[HSE06] monoclinic hafnium oxide (P2₁/c, #14), sulfur–sulfur defect pair (SO–SO), minimum-energy configuration at every charge state (remark: the supercell may bias an open shell's anisotropy; not checked against measurements): formation enthalpy change ΔHf of the defect (q = -1, EF = E_VBM) at -1.5% hydrostatic volumetric strain = 217 meV, formation enthalpy change ΔHf of the defect (q = -1, EF = E_VBM) at +1.5% hydrostatic volumetric strain = -219 meV, change in defect formation energy at -2% biaxial strain in the (001) plane for charge state -1, with the Fermi level at the VBM = 1140 meV, change in defect formation energy at +2% biaxial strain in the (001) plane for charge state -1, with the Fermi level at the VBM = -1044 meV, ΔE^f (q = -1, EF = Ev, σ ∥ [100], ε = -1%) = 106 meV, ΔE^f (q = -1, EF = Ev, σ ∥ [100], ε = +1%) = -117 meV
[HSE06] wurtzite GaN (P63mc), B on Ga's site next to Fe on Ga's site, in its lowest form at each charge (remark: not checked against measurements): formation enthalpy change ΔHf of the defect (q = +1, EF = E_VBM) at -1.5% hydrostatic volumetric strain = -133 meV, formation enthalpy change ΔHf of the defect (q = +1, EF = E_VBM) at +1.5% hydrostatic volumetric strain = 119 meV, change in defect formation energy at +2% biaxial strain in the (001) plane for charge state +1, with the Fermi level at the VBM = 206 meV, formation enthalpy change of the defect in charge state +1 with uniaxial loading along [100] to -1% strain, preferred orientation, Fermi energy at the valence-band edge = -40 meV, formation enthalpy change of the defect in charge state +1 with uniaxial loading along [100] to +1% strain, preferred orientation, Fermi energy at the valence-band edge = 17 meV
[HSE06] GaAs (gallium arsenide), zinc–gallium defect pair (ZnGa–GaAs), minimum-energy configuration at every charge state (remark: the spin is unsure): formation enthalpy change ΔHf of the defect (q = +1, EF = E_VBM) at -1.5% hydrostatic volumetric strain = 69 meV, formation enthalpy change ΔHf of the defect (q = +1, EF = E_VBM) at +1.5% hydrostatic volumetric strain = -74 meV, formation enthalpy change of the defect in charge state +1 with uniaxial loading along [110] to -1% strain, preferred orientation, Fermi energy at the valence-band edge = 62 meV, formation enthalpy change of the defect in charge state +1 with uniaxial loading along [110] to +1% strain, preferred orientation, Fermi energy at the valence-band edge = -11 meV